Computed values

When cubic Zr3ScO (Pm-3m, cubic) is calculated with SOGGA11, the density of states within about 0.2 eV of the Fermi level is 1.034 states/eV per atom. When tetragonal Rh3WTi2 (P4/mmm, tetragonal) is calculated with DFT (PBEsol), the resistivity times mean free path, ρλ (in the basal plane) is 6.551 10⁻¹⁶ Ω m², the resistivity times mean free path, ρλ (along c) is 7.362 10⁻¹⁶ Ω m², the Poisson's ratio (Hill average) is 0.348, the longitudinal speed of sound in a polycrystal is 5.587 km/s, the transverse speed of sound in a polycrystal is 2.699 km/s and the elastic Debye temperature is 371.4 K. We ran r2SCAN+rVV10 on BeHg3TeS3 (R3m) (-0.8% uniaxial strain along [1-100]) and found that its calculated smallest direct gap is 0.743 eV. We ran DFT (PBEsol) on trigonal Hg4Zn2Se5Te (P3m1, trigonal) (+3% biaxial strain in the (10-10) plane) and found that its lowest optical phonon at the zone centre (negative if imaginary) is 17.60 cm⁻¹.